Simulation summary

ordered Zr₀.₅Ti₀.₅B₂ [No. 71] | r²SCAN | DOS near E_F (about ±0.2 eV): 0.113 states/eV per atom | Drude plasma energy ħω_p averaged over directions: 4.074 eV | (ρλ)_avg over directions: 22.86 10⁻¹⁶ Ω m²
Sc2CuGa3 [P3m1], on the lattice of Sc2AuGa3 | r²SCAN | DOS near E_F (about ±0.2 eV): 0.200 states/eV per atom | Drude plasma energy ħω_p averaged over directions: 2.300 eV | bare in-plane plasma frequency ω_p,ab: 2.599 eV | Drude plasma energy ħω_p along the c axis: 1.540 eV | (ρλ)_avg over directions: 44.58 10⁻¹⁶ Ω m² | ρ_0λ within the basal plane: 35.43 10⁻¹⁶ Ω m²
La2PtAg [P4/mmm], on the lattice of Y2PtAg | GGA-PBEsol | DOS near E_F (about ±0.2 eV): 0.938 states/eV per atom | mean Fermi velocity ⟨v_F⟩: 4.352 10⁵ m/s | Drude plasma energy ħω_p averaged over directions: 5.925 eV | bare in-plane plasma frequency ω_p,ab: 6.207 eV | Drude plasma energy ħω_p along the c axis: 5.317 eV | (ρλ)_avg over directions: 7.926 10⁻¹⁶ Ω m²
Hf₂Zr₃Rh [No. 166], with the lattice vectors of Hf₂Ti₃Rh | GGA-PBEsol | DOS near E_F (about ±0.2 eV): 0.939 states/eV per atom | Drude plasma energy ħω_p averaged over directions: 3.874 eV | bare in-plane plasma frequency ω_p,ab: 3.666 eV | Drude plasma energy ħω_p along the c axis: 4.260 eV | (ρλ)_avg over directions: 12.89 10⁻¹⁶ Ω m² | ρ_0λ within the basal plane: 14.07 10⁻¹⁶ Ω m²